When a neutral C atom on Sb's site in clean GaSb(110) surface (surface supercell of 1.58 nm²) is calculated with r2SCAN+rVV10 (remark: this method missed its lab check), the surface segregation energy referenced to layer 6, negative if favored is 0.09 eV, the segregation energy from the 6th to the 2nd atomic layer, negative if favorable is -0.33 eV, the E_seg (layer 6 → layer 3), negative if favorable is 0.06 eV and the energy change on moving the atom from the sixth to the fourth layer is -0.06 eV.
We ran RPBE//r2SCAN+rVV10 on a neutral Se atom on As's site in clean AlAs(110) surface (surface supercell of 1.36 nm²) (remark: r2SCAN+rVV10 missed its lab check; may include the trapping of the dopant's carrier) and found that its surface segregation energy referenced to layer 6, negative if favored is -0.69 eV, its segregation energy from the 6th to the 2nd atomic layer, negative if favorable is -0.03 eV, its E_seg (layer 6 → layer 3), negative if favorable is -0.33 eV and its energy change on moving the atom from the sixth to the fourth layer is -0.25 eV.
We ran rev-vdW-DF2//r2SCAN+rVV10 on a neutral Be atom on In's site in clean InAs(110) surface (surface supercell of 1.57 nm²) (remark: r2SCAN+rVV10 missed its lab check; may include the trapping of the dopant's carrier) and found that its surface segregation energy referenced to layer 6, negative if favored is 0.37 eV, its segregation energy from the 6th to the 2nd atomic layer, negative if favorable is 0.25 eV, its E_seg (layer 6 → layer 3), negative if favorable is 0.00 eV and its energy change on moving the atom from the sixth to the fourth layer is -0.01 eV.
We ran ωB97M-V//r2SCAN+rVV10 on a neutral Bi atom on As's site in clean GaAs(110) (1.35 nm² cell) (remark: r2SCAN+rVV10 missed its lab check) and found that its surface segregation energy referenced to layer 6, negative if favored is -0.78 eV, its segregation energy from the 6th to the 2nd atomic layer, negative if favorable is -0.10 eV, its E_seg (layer 6 → layer 3), negative if favorable is -0.12 eV and its energy change on moving the atom from the sixth to the fourth layer is -0.02 eV.